DFT results

With r2SCAN, we obtain for Na$_{2}$(O$_{2}$)Cl (space group C2/m) a Cl quadrupolar coupling constant C$_{Q}$ (absolute value) of 1.37 MHz, a maximum chlorine nuclear quadrupole resonance (NQR) frequency of 0.703 MHz, a principal EFG component V$_{zz}$ at the O site of -25.2 ×10²¹ V/m², a η$_{Q}$(O) of 0.85, an O quadrupolar coupling constant C$_{Q}$ (absolute value) of 15.6 MHz and a maximum oxygen nuclear quadrupole resonance (NQR) frequency of 4.22 MHz.
With r2SCAN+rVV10, we obtain for BiIn2S4 (space group Imma) a real part of the dielectric function at 633 nm of 6.8 and an absorptive part ε$_{2}$ of the complex permittivity for 633 nm light of 2.4.
Calculations on ScCoGa$_{3}$ (space group Pm$\bar{3}$m) with r2SCAN yield a bulk modulus of 107 GPa.
Calculations on C$_{4}$H$_{6}$N$_{8}$O$_{8}$ (space group P2$_{1}$) with r2SCAN+rVV10 yield an average net Bader charge per C atom of 0.71 e, an average net Bader charge per H atom of 0.16 e, an average net Bader charge per O atom of -0.48 e and an average net Bader charge per N atom of 0.01 e.